Simulation summary

crystal, system, theory, remark, result
clean Ge(001)-(2×1) surface, "band of the symmetric Si-Cl stretch of Cl bonded to Si (one mode per cell) at the reacting site after the step SiH2Cl2(g) → SiHCl2* + H* (at the two atoms of one dimer (bare Ge and bare Ge)), 2.6 nm² per periodic cell", DFT (PBEsol), the product may have lower forms, harmonic wavenumber 506 cm-1
non-crystalline In–Ga–Zn oxide with [In]:[Ga]:[Zn] = 1:4:1, "Ga atom (bonded to 4 O; 3.43 Å from the defect) at interstitial H (charge -1; as H on metal; nearest metals Zn at 1.6 Å, Ga at 1.8 Å, Ga at 2.4 Å, Ga at 2.8 Å and Ga at 2.9 Å)", DFT (r2SCAN), "not checked against measurements; a learned potential made the glass; usually not the lowest form at this charge; includes a lasting rearrangement of the glass; without the cell's charged background, about 0.2 eV higher per unit of positive charge; with the core hole its sign may differ", initial-state Ga 1s binding-energy shift (relative to its element's mean in the defect-free film) 0.00 eV; initial-state Ga 1s binding-energy shift (relative to the same atom without the defect) -0.45 eV